{"formula": "trigonal Cs₃PmP₂O₈", "sg": "P3̄m1, No. 164", "xc": "r2SCAN", "shortest P–O bond length [Å]": 1.52, "shortest Pm–O bond length [Å]": 2.34, "shortest Cs–O bond length [Å]": 2.92}
{"formula": "Ti2Co3Ga", "sg": "P-3m1", "xc": "r2SCAN", "formation energy [eV atom⁻¹]": -0.5}
{"formula": "rhombohedral Zn₂Ni₃As", "sg": "R3̄m, No. 166", "xc": "r2SCAN", "imaginary part of the dielectric constant due to interband transitions at 3 eV": 12, "imaginary part of the dielectric constant due to interband transitions at 5 eV": 10}
{"formula": "perovskite SrHfS3", "sg": "Pnma", "xc": "r2SCAN", "elastic modulus c11 [GPa]": 145, "elastic modulus c12 [GPa]": 42.7, "elastic modulus c13 [GPa]": 64.4, "elastic modulus c22 [GPa]": 158, "elastic modulus c23 [GPa]": 43.0, "elastic modulus c33 [GPa]": 110}
{"formula": "tetragonal MnCoSr₂O₆", "sg": "I4/mmm, No. 139", "xc": "r2SCAN+U", "imaginary part of the dielectric constant due to interband transitions at 3 eV": 4.7, "imaginary part of the dielectric constant due to interband transitions at 5 eV": 2.3}
{"formula": "Hg2ZnO3", "sg": "Cmc21", "xc": "r2SCAN", "bulk modulus [GPa]": 109}
{"formula": "Ca2Rh4ZnSn3", "sg": "P-4m2", "xc": "r2SCAN", "imaginary part of the dielectric constant due to interband transitions at 0.5 eV": 89, "imaginary part of the dielectric constant due to interband transitions at 0.75 eV": 43, "imaginary part of the dielectric constant due to interband transitions at 1 eV": 34, "imaginary part of the dielectric constant due to interband transitions at 1.25 eV": 30, "imaginary part of the dielectric constant due to interband transitions at 1.5 eV": 21, "imaginary part of the dielectric constant due to interband transitions at 2 eV": 16}
{"formula": "tetragonal Fe₄MnSiB₂", "sg": "I4/mcm, No. 140", "xc": "r2SCAN", "2p orbital population per B atom (occupied states)": 2.8, "barycentre of the filled part of the B 2p band referenced to the Fermi energy [eV]": -4.90}
{"formula": "rhombohedral GaCdAsS", "sg": "R3m, No. 160", "xc": "r2SCAN", "bulk modulus [GPa]": 66}
{"formula": "trigonal CuPd₃Sr₂Si₂", "sg": "P3m1, No. 156", "xc": "r2SCAN", "L* (CIELAB colour)": 78, "color coordinate a*": 11, "b* (CIELAB color)": 12, "CIELAB chroma C*": 17}
{"formula": "triclinic MgFeC₂O₆", "sg": "P1̄, No. 2", "xc": "r2SCAN+U", "elastic modulus c44 [GPa]": 46.3, "elastic modulus c55 [GPa]": 44.4, "elastic modulus c66 [GPa]": 57.8, "elastic modulus c14 [GPa]": -20.4, "elastic modulus c15 [GPa]": -2.8, "elastic modulus c16 [GPa]": 2.3}
{"formula": "trigonal SnPuNaCl₆", "sg": "P3̄1c, No. 163", "xc": "r2SCAN+U", "spontaneous magnetization [T]": 0.22}